{"compound": "Mg₂ScPd₉", "space_group": "#166", "system": "at p = 16 GPa", "method": "PET-OMat-S (machine-learned potential)", "volume [Å³ per atom]": 16}
{"compound": "CH4N2Te", "space_group": "Pnma", "method": "r2SCAN+D3(BJ)", "volume [Å³ per atom]": 14}